Calculated properties

At the RPBE level, the (10-10) surface of Mo15S19 (P63/m) shows an adsorption energy of H by RPBE of 0.16 eV.
At the r2SCAN level, Pd32N (P-43m) (spin polarisation off) shows a volume of 14.8 Å³/atom.
According to r2SCAN, Heusler Ni2TaGa(111) (spin polarisation off) has a work function of 4.87 eV.
According to r2SCAN+rVV10, Ag2AlBSe4 (I-4) has a formation energy of -0.41 eV/atom.
At the r2SCAN level, Ti15CrSi16 (Cm) shows a net magnetic moment of 0.00 μB/atom.
According to r2SCAN+rVV10, K4Na4W7MoO24 (P4mm) has an elongation of the equilibrium shape of 1, a flatness of the equilibrium shape of 1.01, a mean surface energy of the equilibrium shape of 1.36 J/m², a formation energy of a 5 nm particle of -2.219 eV per atom and a sphericity of the equilibrium shape of 0.918.
According to r2SCANh, Bi8SnGe5O24 (I-4) has a theoretical band gap of 4.48 eV.
At the HSE06 level, La2B4O9 (P-1) shows a volume of 10.3 Å³/atom.